DFT results

crystal	symmetry	case	functional	remark	result
Na2H3CO4F	P2_1/m	-2% biaxial strain in the (010) plane	PBE+D3(BJ)	-	calculated band gap 5.4 eV
ordered Zr0.75Ti0.25Se2	Pmm2	-	SevenNet-0 (machine-learned potential)	doubtful: it relaxed to a cell whose proportions differ from the given one's by over 8%	bulk modulus 17 GPa
ordered Cd0.75Zn0.25S0.5Se0.5	Pm	-2.4% biaxial strain in the (001) plane	GGA-PBEsol	-	longest distance from S to its first shell of neighbours 2.522 Å; strain normal to the (001) plane 2.100 %
Na2HfVO4	P4/mmm	-	PET-OMat-S (machine-learned potential)	-	shear modulus (Hill average) 91.88 GPa; Young's modulus (Hill average) 229.2 GPa; elastic constant C11 306.5 GPa; elastic constant C12 65.56 GPa; elastic constant C13 46.19 GPa; elastic constant C33 444.5 GPa
Li3SbTe4	Pmm2	-	GGA-PBE	-	density of states within about 0.4 eV of the Fermi level 0.416 states/eV per atom; energy relative to the I-42m order 91.46 meV/atom
Sr3Ni2MoO9	P6_3/mmc	-	PBE+U	-	volume 12 Å³/atom
HfZrSe2Te2	-	sheet	GGA-PBE	-	lattice constant a 3.826 Å; lattice constant b 6.725 Å; mean distance to the nearest neighbour 2.764 Å; height between the outermost atoms 3.736 Å
ordered Sb2Se0.5S0.5	P-3m1	-	optB88-vdW	doubtful	density of states within about 0.4 eV of the Fermi level 0.465 states/eV per atom